Q: What does Boltzmann equation in PET-MAD, on a structure that the potential relaxed and DFT didn't give for Be₂B₂O₅ [Ima2, No. 46] (temperature: 300)?
A: The coherence fraction κC/κL at room temperature (MLIP, BTE) is 1.89 %, the τ_4ph⁻¹/τ_tot⁻¹ for heat-carrying phonons at room temperature (machine-learned potential, Boltzmann equation) is 11.0 %, the phonon mean-free-path at a normalised accumulated thermal conductivity of 0.5 at room temperature (Peierls–Boltzmann equation, ML interatomic potential) is 47.2 nm, the κph(300 K) along a from Boltzmann transport with a machine-learned force field is 11.81 W/m·K, the lattice thermal conductivity κb at room temperature from BTE calculations with an ML potential is 23.49 W/m·K and the c-axis phonon thermal conductivity κph at room temperature (Boltzmann transport equation, MLFF) is 33.87 W/m·K.

Q: What does r²SCAN+rVV10 give for HgAu2O4 [I41/a]?
A: The density ρ is 12.03 g/cm³, the formation energy ΔEcp relative to the most competing phases is -87 meV atom⁻¹ and the cohesive energy is 3.16 eV per atom.

In experiments on TiO2 (brookite, Pbca), the mean surface energy is 1 J/m² (calorimetry).
Task: estimate the r2SCAN result for brookite TiO₂ (0 3 1).
Answer: γ_surf 0.98 J m-2

Q: What does r²SCAN+DMFT at 600 K, paramagnetic, with an assumed rate for phonons give for VO₂ [Pbcn, No. 60] (double counting: following, bands: r2scan, kelvin: 600)?
A: The ρ_DMFT(600 K) is 417 μΩ·cm.